DFT results

ordered Sn$_{0.25}$Si$_{0.25}$Ge$_{0.5}$ in Cm
functional: GFN1-xTB (tight binding)
transverse speed of sound in a polycrystal: 2.452 km/s
elastic Debye temperature: 278.9 K

La$_{4}$Ag$_{8}$Mg$_{3}$In in Pm-3m
functional: PET-MAD-S 1.6 (machine-learned potential)
transverse speed of sound in a polycrystal: 0.687 km/s
elastic Debye temperature: 81.49 K

Co$_{4}$AlSiO$_{8}$ in F-43m
functional: MACE-MPA-0 (machine-learned potential)
transverse speed of sound in a polycrystal: 3.314 km/s
elastic Debye temperature: 514.5 K

Hf3ZrSn4S16 in P2/m
functional: PET-MAD-S 1.6+D3(BJ) (machine-learned potential)
transverse speed of sound in a polycrystal: 2.417 km/s
elastic Debye temperature: 280.7 K

HfGeSi$_{4}$N$_{8}$ in Pm
functional: GFN1-xTB (tight binding)
transverse speed of sound in a polycrystal: 2.666 km/s
elastic Debye temperature: 389.2 K

ordered AlP$_{0.25}$As$_{0.5}$Sb$_{0.25}$ in R3m
functional: DFT (PBE)
transverse speed of sound in a polycrystal: 3.281 km/s
elastic Debye temperature: 374.1 K

Cd2Zn4S3Te2Se in Cm
functional: MACE-MPA-0 (machine-learned potential)
transverse speed of sound in a polycrystal: 1.935 km/s
elastic Debye temperature: 218.4 K

Al4PAs3 in Pmm2
functional: GFN1-xTB (tight binding)
transverse speed of sound in a polycrystal: 2.950 km/s
elastic Debye temperature: 352.9 K

ordered Ge$_{0.7}$Sn$_{0.3}$ in Imm2
functional: PET-OMat-S (machine-learned potential)
transverse speed of sound in a polycrystal: 2.499 km/s
elastic Debye temperature: 272.9 K

ordered TaNSe$_{0.75}$S$_{0.25}$ in I4mm
functional: PET-OMat-S (machine-learned potential)
transverse speed of sound in a polycrystal: 2.646 km/s
elastic Debye temperature: 367.2 K

L12 AgPt3 in Pm-3m
functional: rev-vdW-DF2
transverse speed of sound in a polycrystal: 1.958 km/s
elastic Debye temperature: 261.4 K

ordered CdTe$_{0.5}$Se$_{0.25}$S$_{0.25}$ in P-42m
functional: SevenNet-l3i5 (machine-learned potential)
transverse speed of sound in a polycrystal: 1.552 km/s
elastic Debye temperature: 163.8 K

Zr$_{3}$InN$_{4}$ in Pm-3m
functional: DFT (PBE)
transverse speed of sound in a polycrystal: 3.628 km/s
elastic Debye temperature: 519.4 K

Mn2NbVO7 in Cm
functional: MACE-MPA-0 (machine-learned potential)
transverse speed of sound in a polycrystal: 2.575 km/s
elastic Debye temperature: 357.2 K

Hg3Zn3Se3TeS2 in P31m
functional: DFT (PBE)
transverse speed of sound in a polycrystal: 1.696 km/s
elastic Debye temperature: 189.8 K

Na4BaSrCd2Sb4 in Pm
functional: SevenNet-l3i5 (machine-learned potential)
transverse speed of sound in a polycrystal: 1.189 km/s
elastic Debye temperature: 127.3 K